DFT results

At the LDA level, the (100) surface of IrCu (C2/m) (10.7 Å film) (remark: doubtful: it includes the strain energy of another functional's geometry) shows a surface energy of 2.63 J/m².
According to optPBE-vdW, a (11-20)-oriented surface of Ba2PtNi (R3m, rhombohedral) (d_slab = 4.3 Å) (remark: doubtful: it includes the strain energy of another functional's geometry) has a surface energy of 0.67 J/m².
At the HISS+SOC level, the (100) surface of RbMgAgTe2 (I-4m2) (9.0 Å film) (remark: doubtful: it includes the strain energy of another functional's geometry) shows a surface energy of 0.34 J/m².
At the optB88-vdW level, the (010) surface of Ba2HgAsSb (P21/m) (4.7 Å film) (remark: doubtful: it includes the strain energy of another functional's geometry) shows a surface energy of 0.62 J/m².
According to HISS, the (010) surface of Mg2GeO4 (Pbam) (4.5 Å film) (remark: doubtful: it includes the strain energy of another functional's geometry) has a surface energy of 1.60 J/m².
According to r²SCAN+D3(BJ), a (010)-oriented surface of ordered Mg0.5Cd0.25Zn0.25Se (Cm, monoclinic) (d_slab = 6.3 Å) (remark: doubtful: it includes the strain energy of another functional's geometry) has a surface energy of 0.55 J/m².
According to WC, the (001) surface of Cu2Al (Cmcm) (6.4 Å film) (remark: doubtful: it includes the strain energy of another functional's geometry) has a surface energy of 1.59 J/m².
At the r2SCAN level, a (001)-oriented surface of Nb2W8Mo (C2/m, monoclinic) (d_slab = 6.8 Å) shows a surface energy of 3.76 J/m².
At the r²SCAN+rVV10 level, a (11-20)-oriented surface of Ru4RhNi (P3m1, trigonal) (d_slab = 8.0 Å) (remark: doubtful: it includes the strain energy of another functional's geometry) shows a surface energy of 3.60 J/m².
At the r²SCAN+SOC level, a (11-20)-oriented surface of Zr3N2 (R3m, rhombohedral) (d_slab = 8.0 Å) (remark: doubtful: it includes the strain energy of another functional's geometry) shows a surface energy of 2.21 J/m².
According to HSE06, a (010)-oriented surface of TlNi3O6 (C2/m, monoclinic) (d_slab = 16.9 Å) (remark: doubtful: it includes the strain energy of another functional's geometry) has a surface energy of -0.03 J/m².
According to LDA, a (100)-oriented surface of Ti5In2Sn (I4/mmm, tetragonal) (d_slab = 4.1 Å) (remark: doubtful: it includes the strain energy of another functional's geometry) has a surface energy of 1.70 J/m².
At the r²SCAN+SOC level, a (11-20)-oriented surface of Au2AgZn (R-3m, rhombohedral) (d_slab = 8.6 Å) (remark: doubtful: it includes the strain energy of another functional's geometry) shows a surface energy of 1.02 J/m².
According to LDA, a (100)-oriented surface of NiSi2P3 (Imm2, orthorhombic) (d_slab = 7.0 Å) (remark: doubtful: it includes the strain energy of another functional's geometry) has a surface energy of 1.16 J/m².
According to HSEsol, a (10-11)-oriented surface of MgHfO3 (R-3, rhombohedral) (d_slab = 4.4 Å) (remark: doubtful: it includes the strain energy of another functional's geometry) has a surface energy of 0.96 J/m².
At the r2SCAN level, a (110)-oriented surface of IrRh4 (I4/m, tetragonal) (d_slab = 8.5 Å) shows a surface energy of 2.80 J/m².
At the HSE06 level, a (11-20)-oriented surface of Ni2CuAl4 (R-3m, rhombohedral) (d_slab = 4.1 Å) (remark: doubtful: it includes the strain energy of another functional's geometry) shows a surface energy of 1.53 J/m².
At the PBEsol level, a (10-10)-oriented surface of NbCu2 (P63/mmc, hexagonal) (d_slab = 12.5 Å) shows a surface energy of 2.18 J/m².
According to HSE06, the (100) surface of BeZn3Te4 (I-42m) (11.9 Å film) has a surface energy of 0.84 J/m².
At the LDA level, a (11-20)-oriented surface of Mo2CoNiSi2 (R3m, rhombohedral) (d_slab = 3.9 Å) (remark: doubtful: it includes the strain energy of another functional's geometry) shows a surface energy of 2.35 J/m².
At the r2SCAN level, a (11-20)-oriented surface of RuCo2Ni (R3m, rhombohedral) (d_slab = 5.1 Å) (remark: doubtful) shows a surface energy of 2.47 J/m².
According to r2SCAN, a (001)-oriented surface of Co3Pt4Ni2 (C2/m, monoclinic) (d_slab = 15.0 Å) has a surface energy of 2.28 J/m².
At the HSE06 level, the (100) surface of YSc2N3 (Cmcm) (11.4 Å film) shows a surface energy of 1.61 J/m².
At the LDA level, a (11-20)-oriented surface of ordered InP0.75Sb0.25 (R3m, rhombohedral) (d_slab = 4.3 Å) (remark: doubtful: it includes the strain energy of another functional's geometry) shows a surface energy of 0.53 J/m².
At the HISS level, a (010)-oriented surface of MgIn3Sn2 (Cmmm, orthorhombic) (d_slab = 21.4 Å) (remark: doubtful: it includes the strain energy of another functional's geometry) shows a surface energy of 0.33 J/m².
According to PBEsol, a (110)-oriented surface of ScHfZn2 (Fm-3m, cubic) (d_slab = 6.9 Å) has a surface energy of 1.66 J/m².
According to PBEsol, the (100) surface of TlInSe (C2/m) (5.4 Å film) has a surface energy of 0.21 J/m².
At the HSE06 level, a (100)-oriented surface of W5Ag3 (Immm, orthorhombic) (d_slab = 8.3 Å) (remark: doubtful: it includes the strain energy of another functional's geometry) shows a surface energy of 2.59 J/m².
According to PBEsol, the (110) surface of MnFeAs (F-43m) (7.7 Å film) (remark: doubtful) has a surface energy of 1.89 J/m².
At the PET-OMAD-S+D3(BJ) (machine-learned potential) level, a (001)-oriented surface of Cu2ZrSSeTe (C2/m, monoclinic) (d_slab = 14.0 Å) shows a surface energy of 0.81 J/m².
At the PBEsol level, a (010)-oriented surface of BaHOBr (Pnma, orthorhombic) (d_slab = 10.8 Å) shows a surface energy of 0.32 J/m².
According to BEEF-vdW, a (100)-oriented surface of Mg2YAu (Cmcm, orthorhombic) (d_slab = 10.9 Å) (remark: doubtful: it includes the strain energy of another functional's geometry) has a surface energy of 1.05 J/m².